Simulation summary

Calculations on Cs34Sr7S24 [P1] with r²SCAN yield a calculated E_gap of 2.47 eV. With HSE, we obtain for TlLuS2 [P6_3/mmc] a calculated E_gap of 1.76 eV.